Computed values

We ran r2SCAN on BaY2CuO5 (Pnma) and found that its shear elastic modulus is 71 GPa and its Young modulus is 180 GPa. As measured, it has a Young's modulus of 213 GPa.
When ThPtIn (Pnma) is calculated with r2SCAN, the shear elastic modulus is 30 GPa and the Young modulus is 83 GPa.
When ZrF4 (I41/amd) (no spin) is calculated with r2SCAN, the shear elastic modulus is 45 GPa and the Young modulus is 116 GPa.
When arsenopyrite-type RuSSb is calculated with PBE, the shear elastic modulus is 88 GPa and the Young modulus is 216 GPa.
When ScPt4AgGe (P4/mmm) (no spin) is calculated with r2SCAN, the shear elastic modulus is 62 GPa and the Young modulus is 167 GPa.
We ran r2SCAN on hexagonal potassium gallium germanide KGaGe (No. 187) and found that its shear elastic modulus is 25 GPa and its Young modulus is 60 GPa.
When HoV2Ru4Ge2 (P4/mmm) is calculated with PBE, the shear elastic modulus is 77 GPa and the Young modulus is 201 GPa.
We ran r2SCAN on orthorhombic intermetallic GdCuAu (No. 44) and found that its shear elastic modulus is 22 GPa and its Young modulus is 60 GPa.
We ran r2SCAN on RhPtBi3Sb (C2/m) (no spin) and found that its shear elastic modulus is 13 GPa and its Young modulus is 35 GPa.
When Sc2ZrNi4Si4 (Immm) is calculated with PBE, the shear elastic modulus is 99 GPa and the Young modulus is 243 GPa.
When La4ZrSb5 (I4/m) is calculated with r2SCAN, the shear elastic modulus is 35 GPa and the Young modulus is 88 GPa.
When tetragonal HNO2Th2 (No. 115) is calculated with r2SCAN, the shear elastic modulus is 86 GPa and the Young modulus is 221 GPa.
When tetragonal intermetallic V2MnRu4Sn (No. 123) is calculated with r2SCAN, the shear elastic modulus is 107 GPa and the Young modulus is 277 GPa.
When monoclinic germanium phosphide (GeP) (No. 12) is calculated with r2SCAN, the shear elastic modulus is 16 GPa and the Young modulus is 37 GPa.
When AuO (P21/c) is calculated with r2SCAN, the shear elastic modulus is 28 GPa and the Young modulus is 76 GPa.
We ran r2SCAN+rVV10 on Lu2(CN2)3 (R32) and found that its shear elastic modulus is 28 GPa and its Young modulus is 76 GPa.